First-principles data

Q: What does RPBE//rev-vdW-DF2 give for atomic O adsorbed on Ir(211) precovered with 1.6 acac per nm² (1.82 nm² cell, acac: acetylacetonate) (remark: the same calculation in rev-vdW-DF2 missed its lab check on clean surfaces; the layer has a lower arrangement that the search missed; the search may have missed a lower arrangement of the layer)?
A: The energy of formation from H$_{2}$O(g) and H$_{2}$(g) is 0.13 eV.